Computed values

* NiSn in Pm-3m, on the lattice of NiAl: DFT-PBEsol avg. NN distance r<sub>NN</sub> 2.480 angstrom, ⟨d<sub>NN</sub>⟩ (Sn site, 8-fold coordination) 2.480 angstrom
* InGa<sub>3</sub>Al<sub>2</sub>N<sub>6</sub> in Cm, +3% biaxial strain in the (001) plane, other dimensions held: DFT (LDA) avg. NN distance r<sub>NN</sub> 1.950 angstrom, shortest bond length from In to its first coordination sphere 2.112 angstrom, maximum distance from In to its first-shell neighbors 2.157 angstrom
* NiCoAl in F-43m, -2.25% biaxial strain in the (001) plane, other dimensions held: DFT-PBE avg. NN distance r<sub>NN</sub> 2.342 angstrom, shortest bond length from Ni to its first coordination sphere 2.342 angstrom, maximum distance from Ni to its first-shell neighbors 2.342 angstrom
* ZrAl<sub>2</sub>Pb in Pmm2, on the lattice of ZrAl2Sn: DFT-PBE avg. NN distance r<sub>NN</sub> 2.933 angstrom, ⟨d<sub>NN</sub>⟩ (Pb site, 12-fold coordination) 3.074 angstrom
* Ge<sub>3</sub>SnS<sub>8</sub> in P-4m2, on the lattice of Hf3SnS8: DFT-PBE avg. NN distance r<sub>NN</sub> 2.464 angstrom, ⟨d<sub>NN</sub>⟩ (Ge site, 4-fold coordination) 2.446 angstrom
* GaPO<sub>4</sub> in Pmc2<sub>1</sub>, on the lattice of GaVO4: DFT-PBE avg. NN distance r<sub>NN</sub> 1.798 angstrom, ⟨d<sub>NN</sub>⟩ (P site, 6-fold coordination) 1.808 angstrom
* CsAuF<sub>2</sub> in R-3m, on the lattice of CsAgF2: DFT-PBE avg. NN distance r<sub>NN</sub> 2.673 angstrom, ⟨d<sub>NN</sub>⟩ (Au site, 6-fold coordination) 2.574 angstrom
* SnGeS<sub>4</sub>, two-dimensional structure, on the lattice of SnGeSe4: DFT-PBE avg. NN distance r<sub>NN</sub> 2.524 angstrom, vertical distance between the top and bottom atoms 2.784 angstrom, ⟨d<sub>NN</sub>⟩ (S site, 3-fold coordination) 2.570 angstrom
* Ba2SrHf3O9 in Amm2, on the lattice of Ba2SrTi3O9: DFT-PBE avg. NN distance r<sub>NN</sub> 2.166 angstrom, ⟨d<sub>NN</sub>⟩ (Hf site, 6-fold coordination) 2.011 angstrom
* IrCo<sub>4</sub>Ni<sub>2</sub> in Cm, +3.6% shear strain between [100] and [010]: DFT (LDA) avg. NN distance r<sub>NN</sub> 2.406 angstrom, shortest bond length from Ir to its first coordination sphere 2.464 angstrom, maximum distance from Ir to its first-shell neighbors 2.539 angstrom
* Cs2MnNiI6 in P-3m1, -3.6% uniaxial strain along [1-100], other dimensions held: DFT-PBE avg. NN distance r<sub>NN</sub> 3.039 angstrom, shortest bond length from Mn to its first coordination sphere 2.860 angstrom, maximum distance from Mn to its first-shell neighbors 2.880 angstrom
* HfTiSi4 in Amm2, +2% uniaxial strain along [100], other dimensions held: DFT-PBEsol avg. NN distance r<sub>NN</sub> 2.545 angstrom, shortest bond length from Hf to its first coordination sphere 2.676 angstrom, maximum distance from Hf to its first-shell neighbors 2.954 angstrom